Calculated properties

Q: What does rev-vdW-DF2 give for GaSr<sub>2</sub>Si<sub>3</sub> (#25) (remark: doubtful: it includes the strain energy of another functional's geometry)?
A: The ΔH<sub>f</sub> is -0.43 eV/atom.

Q: What does RPA@r²SCAN give for PbCaSeO<sub>6</sub> (#149)?
A: The ΔH<sub>f</sub> is -1.39 eV/atom.

Q: What does RPA@PBEsol give for MnVSi<sub>2</sub> (#216) (remark: doubtful: it includes the strain energy of another functional's geometry)?
A: The ΔH<sub>f</sub> is 0.02 eV/atom.

Q: What does SCAN give for GaAuLaCa (#216)?
A: The ΔH<sub>f</sub> is -0.81 eV/atom.

Q: What does r²SCAN+SOC give for Ga<sub>2</sub>In<sub>3</sub>AsSb<sub>4</sub> (#160)?
A: The ΔH<sub>f</sub> is -0.25 eV/atom.

Task: estimate the PBEsol result for Al<sub>4</sub>In<sub>3</sub>P<sub>3</sub>As<sub>4</sub> (#160).
Answer: ΔH<sub>f</sub> -0.34 eV/atom

Task: estimate the LDA result for SnV<sub>5</sub> (#65) (remark: doubtful: it includes the strain energy of another functional's geometry).
Answer: ΔH<sub>f</sub> 0.00 eV/atom

Task: estimate the vdW-DF2 result for GaIr<sub>2</sub>Zr (#123).
Answer: ΔH<sub>f</sub> -0.65 eV/atom